First-principles data

| Crystal | System | Method | Remark | Result |
|---|---|---|---|---|
| 6-layer stack of BN in Ab Bc Ca Bc Ab Bc stacking | stacking listed bottom to top, anions in uppercase | DFT-LDA | not checked against measurements | mean electrostatic potential at layer 2's atoms minus layer 1's (from the bottom) 163.5 mV; mean electrostatic potential at layer 3's atoms minus layer 2's (from the bottom) 141.8 mV; mean electrostatic potential at layer 4's atoms minus layer 3's (from the bottom) -141.8 mV; mean electrostatic potential at layer 5's atoms minus layer 4's (from the bottom) -142.7 mV; mean electrostatic potential at layer 6's atoms minus layer 5's (from the bottom) 126.4 mV |
| 4-layer GaS stack with AbbA BccB AbbA BaaB stacking | stacking listed bottom to top, anions in uppercase | DFT-LDA | not checked against measurements | mean electrostatic potential at layer 2's atoms minus layer 1's (from the bottom) -18.4 mV; mean electrostatic potential at layer 3's atoms minus layer 2's (from the bottom) 24.8 mV; mean electrostatic potential at layer 4's atoms minus layer 3's (from the bottom) -6.3 mV |
| stack of 6 WS2 monolayers in AbA BcB CaC BcB CaC AbA order | stacking listed bottom to top, anions in uppercase | rev-vdW-DF2 with spin-orbit coupling | not checked against measurements | mean electrostatic potential at layer 2's atoms minus layer 1's (from the bottom) -51.7 mV; mean electrostatic potential at layer 3's atoms minus layer 2's (from the bottom) -59.6 mV; mean electrostatic potential at layer 4's atoms minus layer 3's (from the bottom) 59.2 mV; mean electrostatic potential at layer 5's atoms minus layer 4's (from the bottom) -60.3 mV; mean electrostatic potential at layer 6's atoms minus layer 5's (from the bottom) -68.4 mV |
| 4-layer GaSe with AbbA CaaC AbbA BaaB stacking | stacking listed bottom to top, anions in uppercase | DFT-LDA | not checked against measurements | mean electrostatic potential at layer 2's atoms minus layer 1's (from the bottom) 43.3 mV; mean electrostatic potential at layer 3's atoms minus layer 2's (from the bottom) -33.4 mV; mean electrostatic potential at layer 4's atoms minus layer 3's (from the bottom) -9.4 mV |